{"formula": "tetragonal AlBaSiF", "sg": "P4/nmm, No. 129", "case": "(100) face, 8.4 Å film", "xc": "GGA-PBEsol", "surface formation energy [J/m²]": 0.8}